LC-ωPBE run on RbCrSe2O8 (space group P-3, No. 147), at the lattice parameters of RbCrS2O8 finished: maximum local spin moment = 2.828 μB
rSCAN run on Ga2Al6P6BiSb (space group Cm, No. 8), at a pressure of 1.5 GPa (remark: doubtful: the average over energy may be far from the value at the Fermi level itself, and can even change the other way) finished: density of electronic states g(E) within roughly 0.4 eV on either side of the Fermi level = 0.082 states/eV per atom
PET-OMat-S (machine-learned potential) run on Fe2CoPt3 (space group Cmmm, No. 65) finished: lowest optical-branch frequency at the BZ center (negative for an imaginary mode) = 74.58 cm⁻¹
GGA-PBEsol run on MgFeSn2O6 (space group R3, No. 146) finished: computed band-gap energy = 0.0 eV
r²SCAN run on Mo3Au5 (space group Cmmm, No. 65) finished: density of electronic states g(E) within roughly 0.2 eV on either side of the Fermi level = 0.930 states/eV per atom
SevenNet-l3i5+D3(BJ) (machine-learned potential) run on Mg2SiTe4 (space group I-42m, No. 121) (remark: without LO-TO splitting) finished: maximum zone-center phonon frequency (no LO-TO splitting) = 385 cm⁻¹
r²SCAN run on Tl2RuCl2Br4 (space group C2/m, No. 12), (010) in-plane biaxial strain of -2.25% finished: d_max from Ru to its first coordination shell = 2.509 Å, strain perpendicular to the (010) plane = 2.733 %
LDA run on CuCo5 (space group Cmmm) finished: net magnetic moment μ = 1.3 μB/atom
SCAN run on AlHf2NbO8 (space group I-4m2), -2.4% biaxial strain in the (001) plane finished: median energy of optical excitations = 8.780 eV
HSE run on Ta2TiMoSi4 (space group Pmm2, No. 25), uniaxial strain ε = -1% along [010] finished: computed band-gap energy = 0.0 eV
MACE-MPA-0+D3(BJ) (machine-learned potential) run on C7H8N4Se (space group P21, No. 4) finished: E_f = -0.1 eV atom⁻¹
r²SCAN+D3(BJ) run on C7H7ClN2S (space group P-1, No. 2), at a pressure of 2 GPa (remark: doubtful) finished: electron effective mass = 3.63 m_0